Calculated properties

Within r2SCAN, a (131)-oriented PtY6Se5 surface (space group C2/m) (top layer PtY6Se5, then PtY6Se5) is found to have a surface energy of 0.74 J/m².
Within r²SCAN with HSE06 band edges, F on S's site in CaB4S7 (space group Pmn21) (site 4b at 0.12 0.33 0.47, in the growth that favours it most) is found to have an energy of formation for net charge +1 with the electron chemical potential at the VBM of -0.42 eV, an energy of formation for net charge 0 with the electron chemical potential at the VBM of 2.37 eV and an energy of formation for net charge -1 with the electron chemical potential at the VBM of 5.38 eV.